DFT results

| formula | symmetry | system | method | resistivity at 300 K [μΩ cm] |
|---|---|---|---|---|
| PdPtSc$_2$ | Fm-3m, no. 225 | - | DFT (PBEsol) | 16.0 |
| ScCd2 | P6/mmm | - | DFT (PBEsol) | 17.6 |
| AuGaZr | C2/m, no. 12 | - | DFT (r2SCAN) | 50.1 |
| AgC$_2$InZr$_4$ | P-6m2, no. 187 | - | DFT (r2SCAN) | 61.8 |
| MoRu$_2$V$_3$ | P4/mmm, no. 123 | - | DFT (r2SCAN) | 50.8 |
| Ta3V3N4 | P4mm | - | DFT (r2SCAN) | 28.0 |
| CoIn$_5$Y | P4/mmm, no. 123 | - | DFT (r2SCAN) | 13.5 |
| AgHfZn$_4$ | P6/mmm, no. 191 | lattice fixed to that of MgHfZn$_4$ | DFT (r2SCAN) | 21.2 |